Within r2SCAN+rVV10, CsAg2TaS4 (Ama2) is found to have an electric field gradient Vzz at Cs of -4.55 ×10²¹ V/m², an electric field gradient asymmetry η at the cesium nucleus of 0.44, a Cs NQCC (absolute value) of 0.377 MHz, a frequency of the uppermost Cs NQR line of 0.079 MHz, an electric field gradient Vzz at Ta of -3.46 ×10²¹ V/m² and an electric field gradient asymmetry η at the tantalum nucleus of 0.26. Within r²SCAN, Ga2RhLa3 (Pnma) is found to have an electric field gradient Vzz at Rh of -15.5 ×10²¹ V/m² and an electric field gradient asymmetry η at the rhodium nucleus of 0.76. Rb2AmP4O12 (I-4) was studied in r²SCAN, where its electric field gradient Vzz at Rb equals -4.96 ×10²¹ V/m², its electric field gradient asymmetry η at the rubidium nucleus equals 0.26, its Rb NQCC (absolute value) equals 16.0 MHz, its frequency of the uppermost Rb NQR line equals 8.10 MHz, its electric field gradient Vzz at P equals -8.11 ×10²¹ V/m² and its electric field gradient asymmetry η at the phosphorus nucleus equals 0.60. Within r²SCAN, NbTlFr2O4 (I-4) is found to have an electric field gradient Vzz at Tl of 18.1 ×10²¹ V/m², an electric field gradient asymmetry η at the thallium nucleus of 0.00, an electric field gradient Vzz at Nb of 0.98 ×10²¹ V/m², an electric field gradient asymmetry η at the niobium nucleus of 0.00, a Nb NQCC (absolute value) of 7.62 MHz and a frequency of the uppermost Nb NQR line of 1.27 MHz. AuPtTi6 (Pm-3) was studied in r²SCAN, where its electric field gradient Vzz at Ti equals 3.97 ×10²¹ V/m², its electric field gradient asymmetry η at the titanium nucleus equals 0.52, its Ti NQCC (absolute value) equals 23.7 MHz and its frequency of the uppermost Ti NQR line equals 4.93 MHz. CsPt2Se3 (R-3m) was studied in r2SCAN+rVV10, where its electric field gradient Vzz at Cs equals -7.68 ×10²¹ V/m², its electric field gradient asymmetry η at the cesium nucleus equals 0.00, its Cs NQCC (absolute value) equals 0.637 MHz, its frequency of the uppermost Cs NQR line equals 0.137 MHz, its electric field gradient Vzz at Se equals -11.2 ×10²¹ V/m² and its electric field gradient asymmetry η at the selenium nucleus equals 0.45. Within r²SCAN, KVNiAs2 (I-4m2) is found to have an electric field gradient Vzz at K of -1.25 ×10²¹ V/m², an electric field gradient asymmetry η at the potassium nucleus of 0.00, a K NQCC (absolute value) of 1.83 MHz, a frequency of the uppermost K NQR line of 0.914 MHz, an electric field gradient Vzz at V of 4.38 ×10²¹ V/m² and an electric field gradient asymmetry η at the vanadium nucleus of 0.00. Within r2SCAN+U+rVV10, VCoTlCl6 (C2) is found to have an electric field gradient Vzz at Tl of -6.31 ×10²¹ V/m², an electric field gradient asymmetry η at the thallium nucleus of 0.16, an electric field gradient Vzz at Co of 8.00 ×10²¹ V/m², an electric field gradient asymmetry η at the cobalt nucleus of 0.37, a Co NQCC (absolute value) of 81.3 MHz and a frequency of the uppermost Co NQR line of 17.2 MHz. Within r2SCAN+rVV10, Cu2MnGaTe4 (I-42m) is found to have an electric field gradient Vzz at Te of 22.2 ×10²¹ V/m² and an electric field gradient asymmetry η at the tellurium nucleus of 0.06. InFe2CuSe4 (I-42m) was studied in r²SCAN, where its electric field gradient Vzz at In equals -1.08 ×10²¹ V/m², its electric field gradient asymmetry η at the indium nucleus equals 0.00, its In NQCC (absolute value) equals 20.1 MHz, its frequency of the uppermost In NQR line equals 3.36 MHz, its electric field gradient Vzz at Se equals 11.8 ×10²¹ V/m² and its electric field gradient asymmetry η at the selenium nucleus equals 0.29. Ho2Cs3Br9 (R-3c) was studied in r2SCAN+rVV10, where its electric field gradient Vzz at Cs equals -1.52 ×10²¹ V/m², its electric field gradient asymmetry η at the cesium nucleus equals 0.36, its Cs NQCC (absolute value) equals 0.126 MHz and its frequency of the uppermost Cs NQR line equals 0.027 MHz. Within r²SCAN, IrNaRb3O6 (R-3c) is found to have an electric field gradient Vzz at Rb of -4.91 ×10²¹ V/m², an electric field gradient asymmetry η at the rubidium nucleus of 0.83, a Rb NQCC (absolute value) of 15.8 MHz, a frequency of the uppermost Rb NQR line of 8.79 MHz, an electric field gradient Vzz at Na of -1.68 ×10²¹ V/m² and an electric field gradient asymmetry η at the sodium nucleus of 0.00. VCr2Te6 (C2/m) was studied in r2SCAN+rVV10, where its electric field gradient Vzz at Cr equals 1.01 ×10²¹ V/m², its electric field gradient asymmetry η at the chromium nucleus equals 0.75, its Cr NQCC (absolute value) equals 3.68 MHz, its frequency of the uppermost Cr NQR line equals 2.00 MHz, its electric field gradient Vzz at V equals -1.82 ×10²¹ V/m² and its electric field gradient asymmetry η at the vanadium nucleus equals 0.19. Within r²SCAN, In2MoTi5 (I4/mmm) is found to have an electric field gradient Vzz at Mo of 9.48 ×10²¹ V/m², an electric field gradient asymmetry η at the molybdenum nucleus of 0.01, a Mo NQCC (absolute value) of 5.04 MHz, a frequency of the uppermost Mo NQR line of 1.51 MHz, an electric field gradient Vzz at In of -8.16 ×10²¹ V/m² and an electric field gradient asymmetry η at the indium nucleus of 0.02. Within r2SCAN+rVV10, C14H12CdN4O2S2 (P-1) is found to have an electric field gradient Vzz at Cd of 7.25 ×10²¹ V/m² and an electric field gradient asymmetry η at the cadmium nucleus of 0.15. ZrSc4N4 (I4/m) was studied in r²SCAN, where its electric field gradient Vzz at Sc equals 1.25 ×10²¹ V/m², its electric field gradient asymmetry η at the scandium nucleus equals 0.71, its Sc NQCC (absolute value) equals 6.63 MHz, its frequency of the uppermost Sc NQR line equals 1.35 MHz, its electric field gradient Vzz at Zr equals 19.1 ×10²¹ V/m² and its electric field gradient asymmetry η at the zirconium nucleus equals 0.00. KSeO2F (P21/m) was studied in r²SCAN, where its electric field gradient Vzz at O equals 12.3 ×10²¹ V/m², its electric field gradient asymmetry η at the oxygen nucleus equals 0.49, its O NQCC (absolute value) equals 7.60 MHz, its frequency of the uppermost O NQR line equals 2.18 MHz, its electric field gradient Vzz at F equals 15.7 ×10²¹ V/m² and its electric field gradient asymmetry η at the fluorine nucleus equals 0.02. Within r²SCAN, NbZrCa2N4 (P2/m) is found to have an electric field gradient Vzz at Zr of 1.93 ×10²¹ V/m², an electric field gradient asymmetry η at the zirconium nucleus of 0.32, a Zr NQCC (absolute value) of 8.22 MHz, a frequency of the uppermost Zr NQR line of 2.42 MHz, an electric field gradient Vzz at Nb of -2.60 ×10²¹ V/m² and an electric field gradient asymmetry η at the niobium nucleus of 0.80. Within r2SCAN+rVV10, InCdCsCl6 (P312) is found to have an electric field gradient Vzz at In of -0.29 ×10²¹ V/m², an electric field gradient asymmetry η at the indium nucleus of 0.00, an In NQCC (absolute value) of 5.44 MHz, a frequency of the uppermost In NQR line of 0.907 MHz, an electric field gradient Vzz at Cl of -9.74 ×10²¹ V/m² and an electric field gradient asymmetry η at the chlorine nucleus of 0.87. Within r2SCAN+rVV10, Cs2OSeCl4 (Cmcm) is found to have an electric field gradient Vzz at O of 12.8 ×10²¹ V/m², an electric field gradient asymmetry η at the oxygen nucleus of 0.02, an O NQCC (absolute value) of 7.91 MHz, a frequency of the uppermost O NQR line of 2.37 MHz, an electric field gradient Vzz at Se of -32.8 ×10²¹ V/m² and an electric field gradient asymmetry η at the selenium nucleus of 0.02. Within r2SCAN+rVV10, InTlNaCl6 (P-31c) is found to have an electric field gradient Vzz at Na of 0.063 ×10²¹ V/m², an electric field gradient asymmetry η at the sodium nucleus of 0.00, a Na NQCC (absolute value) of 0.158 MHz, a frequency of the uppermost Na NQR line of 0.079 MHz, an electric field gradient Vzz at Tl of 5.84 ×10²¹ V/m² and an electric field gradient asymmetry η at the thallium nucleus of 0.00. BaMgHgF6 (Imma) was studied in r²SCAN, where its electric field gradient Vzz at Ba equals -15.0 ×10²¹ V/m², its electric field gradient asymmetry η at the barium nucleus equals 0.21, its Ba NQCC (absolute value) equals 85.9 MHz, its frequency of the uppermost Ba NQR line equals 43.3 MHz, its electric field gradient Vzz at Mg equals 0.90 ×10²¹ V/m² and its electric field gradient asymmetry η at the magnesium nucleus equals 0.45. Within r2SCAN+U+rVV10, Sn2VF6 (C2/m) is found to have an electric field gradient Vzz at Sn of -16.6 ×10²¹ V/m², an electric field gradient asymmetry η at the tin nucleus of 0.35, an electric field gradient Vzz at V of 2.27 ×10²¹ V/m², an electric field gradient asymmetry η at the vanadium nucleus of 0.25, a V NQCC (absolute value) of 2.85 MHz and a frequency of the uppermost V NQR line of 0.607 MHz. AuFeLa2N (P4/mmm) was studied in r²SCAN, where its electric field gradient Vzz at La equals -20.5 ×10²¹ V/m², its electric field gradient asymmetry η at the lanthanum nucleus equals 0.30, its La NQCC (absolute value) equals 102 MHz, its frequency of the uppermost La NQR line equals 21.7 MHz, its electric field gradient Vzz at Fe equals -6.81 ×10²¹ V/m² and its electric field gradient asymmetry η at the iron nucleus equals 0.05.